Simulation summary

According to DFT-LDA, the LiInTe2(11-20) surface in P3m1, No. 156 (4.5 Å thick film) has an electron affinity of 3.73 eV.
According to DFT-LDA, the LiTiO2(001) surface in I41/amd, No. 141 (8.4 Å thick film) has a work function of 2.81 eV.